DFT results

Crystal  Symmetry  Case  experiment  Functional  Result
manganese(II) sulfide (MnS)  #166  -1.2% biaxial strain in the (0001) plane  -  DFT-PBEsol  magnetic moment 0.00 μB per atom
ordered Hf0.5Ti0.5O2  #12  +1.5% biaxial strain in the (001) plane  unstrained Hf0.5Ti0.5O2 (Pbcn): density = 7.21 g/cm³  DFT-PBEsol  lattice constant a 12.84 Å; lattice constant b 3.921 Å; lattice constant c 6.692 Å; density 6.000 g/cm³; mean distance to the nearest neighbour 1.916 Å; shortest distance from Ti to its first shell of neighbours 1.745 Å
GeN2OSi  #9  -  -  DFT-PBE  volume 13.2 Å³ per atom
Ag2PbS4Si  #12  -  -  DFT (r2SCAN)  theoretical smallest direct gap 0.893 eV
AlFe3Ni3Sb  #38  +0.75% biaxial strain in the (001) plane  -  AM05  density of states within about 0.2 eV of the Fermi level 0.838 states/eV per atom; spin polarisation near the Fermi level -34.11 %; largest spin moment on one atom 2.008 μB
AlGaIn2O6  #146  +1.5% shear strain between [1-100] and [0001]  -  SevenNet-0 (machine-learned potential)  energy relative to the unstrained cell 0.445 meV/atom; shear stress 0.856 GPa
Cs3NbO8  #121  -  -  SCAN  electron effective mass 2.05 electron masses
GaIn2N6Sc3  #156  -  -  revTPSS  electron effective mass 0.38 electron masses